[r²SCAN] CeNi2Zn(0001) surface [P6_3/mmc, no. 194]: work function = 2.71 eV
[HSEsol] Ag5SiO4 [Pnnm, no. 58]: calculated band gap = 1.60 eV
[r²SCAN] CaTi2SnO6 [Amm2, no. 38]: electrons' distance to the next band at their edge = 1.27 eV, holes' least distance to the next band, among the states near their edge = 1.61 eV, hole mass in the lightest direction = 0.57 mₑ, hole mass in the heaviest direction = 3.33 mₑ, distance from the holes' edge to the other spin's = 0.00 eV, holes' distance to the next band at their edge = 1.70 eV
[r2SCAN+rVV10] KZr2Te4 [R-3m, no. 166]: energy of formation = -1.13 eV per atom
[r²SCAN] Ag2CuPS4(110) surface [Pmn2_1, no. 31]: ionization potential = 5.39 eV
[r²SCAN] SrPdSi [P6_3/mmc, no. 194]: shear modulus = 21 GPa, Young's modulus = 57 GPa
[r2SCAN+rVV10] AgCd2AlSe4 [I-42m], (101) surface: semilocal electron affinity = 4.64 eV, semilocal ionisation energy = 5.94 eV
[r2SCAN+rVV10] Pt3In2 [P63/mmc]: volume = 18.6 Å³ per atom